DFT results

crystal & symmetry & system & theory & remark & result \\
\hline
CuAu-type NaBi & - & (1 1 0) slab, film thickness 14.4 Å & AM05 & doubtful & density of states within about 0.2 eV of the Fermi level 0.463 states/eV per atom \\
Co3 Pt1 Si4 & #146 & - & SevenNet-0 (machine-learned potential) & - & volume 11.9 Å³/atom \\
Nb4As3P & Cm & (010) surface, 6.8 Å film & PET-OMAD-S (machine-learned potential) & - & surface energy 2.10 J/m2 \\
S4 Sb1 V1 & #187 & Mo_V, site fraction 1/4 & PBE+D3(BJ) & - & lattice constant a 3.344 Å; lattice constant c 11.80 Å; mean distance from the doped site to its 6 nearest neighbours 2.430 Å; change in volume per atom -0.857 % \\